Simulation summary

[r2SCAN meta-GGA] cubic C in Fd-3m, B interstitial at the Lomer dislocation, Burgers vector 1/2⟨110⟩, line along ⟨110⟩, glide plane (001), core structure: 5/7 ring, one defect per 10.1 Å of line (remark: the crystal between the cell's cores is strongly sheared): distance from B to its nearest atom (in the bulk, charge -1) = 1.59 Å, Löwdin charge of B (in the bulk, charge -1) = -0.04 e, Hirshfeld moment of B (in the bulk, charge -1) = 0.01 μB